Computed values

| Crystal | Space group | System | Theory | Remark | Result |
|---|---|---|---|---|---|
| beta-gallium(III) oxide | C2/m | Oᵢ, total magnetic moment 1 μB for q = +1 and 0 μB for q = 0 | HISS | the host also self-traps holes; such values missed their lab check | vertical emission energy if radiative (hole capture at charge 0) 0.30 eV; vertical photoionization energy (hole release from charge +1) 3.88 eV |
| ordered Hf₀.₅Zr₀.₅O₂ | Pc | La_{Zr}, total magnetic moment 3 μB for q = +2 and 2 μB for q = +1 | HISS | the same atoms are lower as another defect; the spin is unsure; such values missed their lab check | vertical emission energy if radiative (electron capture at charge +2) 4.05 eV |
| m-hafnia | - | Wᵢ, total magnetic moment 0 μB for q = +4 and 1 μB for q = +3 | DD-r²SCAN | the spin is unsure; a lower electronic state was found; an unsure charge correction; such values missed their lab check | vertical emission energy if radiative (electron capture at charge +4) 2.82 eV; vertical photoionization energy (electron release from charge +3) 4.86 eV |
| β-Si3N4 | P63/m | Ge on Si's site next to P on Si's site, net spin 0 μB at charge +1 and 1 μB at charge 0 | hybrid DFT (HSE06) | one charge is never the lowest (negative U); such energies were too low in their lab check | vertical emission energy if radiative (electron capture at charge +1) 0.15 eV; vertical photoionization energy (electron release from charge 0) 2.73 eV; vertical emission energy if radiative (hole capture at charge 0) 3.04 eV; vertical photoionization energy (hole release from charge +1) 5.62 eV |
| m-zirconium dioxide | - | Oᵢ, total magnetic moment 1 μB for q = -1 and 0 μB for q = -2 | DFT (r2SCAN) | one charge is never the lowest (negative U); such energies were too low in their lab check | vertical emission energy if radiative (electron capture at charge -1) 1.13 eV |
| 4H-silicon carbide | - | C vacancy next to a substitutional vanadium impurity at the Si site, C(h) and Si(h) sites, M = 2 μB (q = +1) and 1 μB (q = 0) | hybrid DFT (HSE06) | the spin is unsure; such energies were too low in their lab check | vertical emission energy if radiative (electron capture at charge +1) 1.15 eV; vertical photoionization energy (electron release from charge 0) 2.18 eV; vertical emission energy if radiative (hole capture at charge 0) 0.96 eV; vertical photoionization energy (hole release from charge +1) 1.99 eV |
| B1 magnesium oxide | - | Ti_{Mg}, total magnetic moment 0 μB for q = +2 and 1 μB for q = +1 | HISS | such values missed their lab check | vertical emission energy if radiative (electron capture at charge +2) 3.10 eV; vertical photoionization energy (electron release from charge +1) 5.90 eV; vertical emission energy if radiative (hole capture at charge +1) 1.91 eV; vertical photoionization energy (hole release from charge +2) 4.71 eV |
| bixbyite In2O3 | Ia-3 | Mo on In's site next to a vacancy of In, on the In site with 6 O neighbours at a mean 2.19 Å and the In site with 6 O neighbours at a mean 2.19 Å, net spin 1 μB at charge +3 and 0 μB at charge +2 | DD-r²SCAN | one charge is never the lowest (negative U); such values missed their lab check | vertical emission energy if radiative (electron capture at charge +3) 0.13 eV; vertical photoionization energy (electron release from charge +2) 3.15 eV |
| diamond cubic Si | Fd-3m | Zn on Si's site next to interstitial Co, net spin 1 μB at charge 0 and 2 μB at charge -1 | DFT (r2SCAN) | the spin is unsure; such energies were too low in their lab check | vertical emission energy if radiative (electron capture at charge 0) 0.47 eV; vertical photoionization energy (electron release from charge -1) 0.58 eV; vertical emission energy if radiative (hole capture at charge -1) 0.20 eV; vertical photoionization energy (hole release from charge 0) 0.30 eV |
| hexagonal La2O3 | P-3m1 | Sn on La's site, net spin 0 μB at charge +1 and 1 μB at charge 0, in a metastable form at charge +1 | hybrid DFT (HSE06) | one charge is never the lowest (negative U); the host also self-traps holes; such energies were too low in their lab check | vertical emission energy if radiative (hole capture at charge 0) 1.53 eV; vertical photoionization energy (hole release from charge +1) 4.31 eV |
| alpha-Al2O3 | R-3c | C on O's site, net spin 0 μB at charge +6 and 1 μB at charge +5, in a metastable form at charge +6 | DD-r²SCAN | it has rearranged away from the named sites; one charge is never the lowest (negative U); the same atoms are lower as another defect; an unsure charge correction; such values missed their lab check | vertical emission energy if radiative (electron capture at charge +6) 5.46 eV; vertical photoionization energy (hole release from charge +6) 4.69 eV |
| zinc-blende gallium arsenide | - | Os_{Ga}, total magnetic moment 0 μB for q = +1 and 1 μB for q = 0 | HISS | such values missed their lab check | vertical emission energy if radiative (electron capture at charge +1) 0.72 eV; vertical photoionization energy (electron release from charge 0) 1.08 eV; vertical emission energy if radiative (hole capture at charge 0) 0.64 eV; vertical photoionization energy (hole release from charge +1) 1.00 eV |